Simulation summary

[TM] WFe3 (space group Cmcm) (remark: doubtful: it includes the strain energy of another functional's geometry): formation energy = 0.1 eV atom⁻¹
[r2SCAN] BaSb4Sr (space group P-1), 2:2 superlattice: volume = 35 A^3/atom
[WC] Co2FeGa (space group Fm-3m): N(E) within ~0.4 eV of EF = 0.478 states/eV per atom, spin polarisation near the Fermi level = -6.40 %, highest spin moment of any atom = 2.752 μ_B
[PET-OMat-S (machine-learned potential)] Al2PdPtY4 (space group Pmm2), 2:2 superlattice: formation energy = -0.7 eV atom⁻¹